Simulation summary

formula	symmetry	system	functional	remark	result
Si(100)-(2×1), with one H on each dimer atom	-	band of the bend of CH bonded to two C and Hf (mixed with the C-C stretch of CH bonded to two C and Hf; the 3rd highest in wavenumber of 6 such; 6 modes per cell) at the reacting site after the step Si-H* + Hf(MeCp)2Me(OMe) → Si-Hf(MeCp)2(OMe)* + CH4, 1.2 nm² cell	PBEsol	not checked against measurements; the product may have lower forms; rough, from few k-points	IIR per cell (in-plane, x + y) 32 km/mol
w-aluminum nitride	-	Be_Al–Ge_Al, charge -1, spin 1/2, about Cs symmetry, nucleus: Al with 4 N at 1.89 to 1.91 Å, 2.94 Å from the atom with the most spin, mean of 2 alike, the higher in isotropic coupling's size of 2 such	HSE06	this charge is never the stable one; the isotropic part lacks core polarization	smallest-magnitude principal value of the ²⁷Al hyperfine tensor -6.10 MHz; ²⁷Al principal hyperfine constant Aii (middle in magnitude) -11.6 MHz; aluminum-27 A-tensor principal value with the largest magnitude -11.7 MHz
polar orthorhombic (Pca21) HfO2 with Sr on 6.25% of the cation sites and Nb on 12.5% of the cation sites	-	stress-free, one quasi-random Hf26Nb4Sr2O64 cell, uniform polarization reversal through the tetragonal structure	r2SCAN+rVV10	not checked against measurements; the tetragonal structure is distorted	ferroelectric switching barrier 49.4 meV per formula unit; total energy change on polarization reversal with the dopant configuration frozen -20.2 meV per formula unit; half the switched polarization along c 51.3 μC cm⁻²
α-cristobalite SiO2(101) surface with 4.9 single silanol groups per nm²	-	band of the O-C stretch of CH3 bonded to O (the 3rd highest in wavenumber of 3 such; one mode per cell) at the reacting site before the step O-Hf(OMe)3* + H2O → O-Hf(OH)(OMe)2* + MeOH (earlier: Hf(OMe)4 monomer binds at O-H and loses OMe as MeOH), lateral cell size 1.6 nm²	PBEsol	not checked against measurements; rough, from few k-points	IIR per cell (in-plane, x + y) 240 km/mol
O interstitial near the o-HfO2(100)/a-SiO2 interface	-	0.1 Å into the orthorhombic HfO2 from interface 1, bonded to 1 Hf + 1 O at charge +1, bonded to 1 Hf + 1 Si at charge -2, Fermi level at the VBM of orthorhombic HfO2, against O2 molecules	HISS	one site in one model; not checked against measurements	ΔHf (q = +1) -1.44 eV; ΔHf (q = 0) 0.85 eV; ΔHf (q = -1) 4.30 eV; ΔHf (q = -2) 6.46 eV
cubic yttrium oxide	Ia-3, No. 206	Si_Y–Zr_Y, charge -1, C1 symmetry, local vibrational mode: the 2nd highest of 2 found about its light atoms, mainly a stretch of O-Si	RPBE at r2SCAN's lattice	its lab check passed, but had no case like this	harmonic frequency 680 1/cm
beta-Ga2O3	C2/m	Pd on Ga's site, charge -1, spin 1, on the Ga site with 6 O at a mean 2.00 Å, about Cs symmetry, nucleus: Ga with 4 O at 1.79 to 1.87 Å, 3.4 Å from the atom with the most spin, mean of 2 alike	r2SCAN on HSE06 geometries	-	⁶⁹Ga quadrupolar coupling constant CQ 21.6 MHz; Voronoi atomic spin population ρ 0.005 electrons
In-Ga-Zn oxide (amorphous, 4:1:1 metal atomic ratio)	-	In atom (bonded to 4 O at 2.03 to 2.10 Å), defect-free, melt-quenched sample 7	r2SCAN	such values missed their lab check, which had only other elements; a learned potential made the glass	¹¹⁵In C_Q 201 MHz; quadrupolar asymmetry parameter ηQ 0.64